SrZnO$_2$ (space group R$\bar{3}$m) | PBEsol+D3(BJ) (remark: doubtful) | harmonic mean of the directional hole effective masses: 1.074 m0
CsIn$_3$Br$_4$ (space group Cmmm) | hybrid DFT (HSE06) | calculated band gap E$_g$: 2.5 eV
ordered ZnSe$_{0.6}$S$_{0.2}$Te$_{0.2}$ (space group Cm), +1% biaxial strain in the (001) plane | DFT-PBEsol | min. optical phonon freq. at Γ (imag. as negative): 49.42 1/cm
NbTiPd$_2$Cu$_2$Al$_2$ (space group P$\bar{4}$m2) | SCAN | atomic volume: 14 A^3/atom
Zr$_3$W$_2$AlC$_2$ (space group P3m1) | DFT (r2SCAN) | E$_{form}$: -0.3 eV/atom
MoZr$_2$C$_3$ (space group P3m1) | DFT (r2SCAN) | E$_{form}$: -0.2 eV/atom
Mg2In (space group I4/mmm) | DFT (r2SCAN) (remark: doubtful) | density of states within about 0.2 eV of the Fermi energy: 0.351 states/eV per atom
Ag$_2$CdVS$_2$Te$_2$ (space group Fmm2) | DFT-PBEsol | min. optical phonon freq. at Γ (imag. as negative): 32.46 1/cm